Simulation summary

With rev-vdW-DF2, we obtain for tetragonal Al2SSe2 [I41md, No. 109] (remark: doubtful: it includes the strain energy of another functional's geometry) a ΔHf of -0.94 eV atom⁻¹.
Calculations on tetragonal NaZnAs [P4/nmm, No. 129] with r²SCAN yield a ΔHf of -0.54 eV atom⁻¹.
Calculations on SnCdS2 [P4/mmm] with rev-vdW-DF2 yield a ΔHf of -0.59 eV atom⁻¹.
With PET-OMAD-S (machine-learned potential), we obtain for tetragonal NbRhAl2 [P4/mmm, No. 123] a ΔHf of -0.67 eV atom⁻¹.
Calculations on YIrRh2C [P4/mmm] with PET-OMat-S (machine-learned potential) yield a ΔHf of -0.46 eV atom⁻¹.
With rVV10, we obtain for monoclinic MgB2F8 [C2/m, No. 12] a ΔHf of -3.13 eV atom⁻¹.
Calculations on tetragonal ZnInGe [P4/nmm, No. 129] with r²SCAN yield a ΔHf of 0.20 eV atom⁻¹.
Calculations on InBiSb2Se2Te4 [Pm] with SCAN (remark: doubtful: it includes the strain energy of another functional's geometry) yield a ΔHf of -0.22 eV atom⁻¹.
With r²SCAN+rVV10, we obtain for 2H-BaNiO3 [P63/mmc, No. 194] a ΔHf of -2.03 eV atom⁻¹.
Calculations on hexagonal Ti6BAs2 [P-62m, No. 189] with MACE-MPA-0 (machine-learned potential) yield a ΔHf of -0.77 eV atom⁻¹.
Calculations on Sn3Pb3Si4Ge2 [Cm] with HSE06 yield a ΔHf of 0.22 eV atom⁻¹.
Calculations on rhombohedral Ti2GeO [R-3m, No. 166] with HSE06 yield a ΔHf of -1.36 eV atom⁻¹.
Calculations on rhombohedral Ag2Zn3 [R-3m, No. 166] with HSE06 yield a ΔHf of -0.05 eV atom⁻¹.
Calculations on monoclinic LaWN3 [P21/m, No. 11] with PET-OMAD-S (machine-learned potential) (remark: doubtful: it relaxed to a cell whose proportions differ from the given one's by over 8%) yield a ΔHf of -0.89 eV atom⁻¹.
With r²SCAN, we obtain for orthorhombic Au4InSn3 [Pmm2, No. 25] a ΔHf of -0.18 eV atom⁻¹.
Calculations on orthorhombic In2AlBP4 [Amm2, No. 38] with PET-OMat-S (machine-learned potential) yield a ΔHf of -0.14 eV atom⁻¹.
Calculations on monoclinic Sc4CO [P2/m, No. 10] with r²SCAN yield a ΔHf of -1.39 eV atom⁻¹.
Calculations on rhombohedral ordered Sn0.2Si0.3Ge0.5 [R3m, No. 160] with PET-OMat-S (machine-learned potential) yield a ΔHf of 0.08 eV atom⁻¹.
With r²SCAN, we obtain for tetragonal K2CdSnO4 [I-4, No. 82] a ΔHf of -1.60 eV atom⁻¹.
With PBEsol+D3(BJ), we obtain for monoclinic Ba3Sr3As2PBr3 [Cm, No. 8] a ΔHf of -1.89 eV atom⁻¹.
With r²SCAN, we obtain for Na4H3F [I4/mmm] a ΔHf of -0.95 eV atom⁻¹.
Calculations on orthorhombic ordered LaAl0.5Ga0.5 [Amm2, No. 38] with LDA (remark: doubtful: it includes the strain energy of another functional's geometry) yield a ΔHf of -0.45 eV atom⁻¹.
Calculations on tetragonal ScCuS2 [P-421m, No. 113] with MACE-MPA-0 (machine-learned potential) yield a ΔHf of -1.27 eV atom⁻¹.
With PBEsol+D3, we obtain for CsAuAlF6 [C2] (remark: doubtful: it includes the strain energy of another functional's geometry) a ΔHf of -2.40 eV atom⁻¹.
Calculations on hexagonal Mg5CdO6 [P-6m2, No. 187] with r²SCAN yield a ΔHf of -2.61 eV atom⁻¹.
With r²SCAN, we obtain for monoclinic Ag2SiS3 [Cc, No. 9] a ΔHf of -0.48 eV atom⁻¹.
With PET-MAD-S 1.6 (machine-learned potential), we obtain for cubic LiZrRhGe [F-43m, No. 216] a ΔHf of -0.71 eV atom⁻¹.
With optB86b-vdW, we obtain for Sr3AlPO3 [P63/mmc] (remark: doubtful: it includes the strain energy of another functional's geometry) a ΔHf of -2.38 eV atom⁻¹.
Calculations on cubic TiPdNiGa [F-43m, No. 216] with r²SCAN+rVV10 yield a ΔHf of -0.58 eV atom⁻¹.
With optB88-vdW, we obtain for monoclinic Y5Si2O12 [C2/m, No. 12] (remark: doubtful: it includes the strain energy of another functional's geometry) a ΔHf of -3.54 eV atom⁻¹.
Calculations on cubic CrCo3 [Pm-3m, No. 221] with rVV10 yield a ΔHf of 0.05 eV atom⁻¹.
With WC, we obtain for tetragonal TaRu2RhAl2 [P4mm, No. 99] a ΔHf of -0.70 eV atom⁻¹.